Simulation summary

LaAu2Al4Si (P4/nmm) / r2SCAN / permittivity at 633 nm (ε1) 5.0 / permittivity at 633 nm (ε2) 19